Sr2LaTaN4 (Pmn21) by r2SCAN meta-GGA => average Bader charge of Sr 1.47 e, average Bader charge of La 1.86 e, average Bader charge of Ta 2.37 e, average Bader charge of N -1.79 e
Ti8RhCu3 (P4/mmm) by r2SCAN meta-GGA => average Bader charge of Rh -1.60 e, average Bader charge of Cu -1.20 e
triclinic Sr6Sb2O11 (P1, no. 1) by r2SCAN meta-GGA => average Bader charge of Sr 1.61 e, average Bader charge of Sb 2.93 e, average Bader charge of O -1.41 e
monoclinic Cs2Na2ThO4 (C2/m, no. 12) by r2SCAN meta-GGA => average Bader charge of Cs 0.78 e, average Bader charge of Na 0.84 e, average Bader charge of Th 2.62 e, average Bader charge of O -1.46 e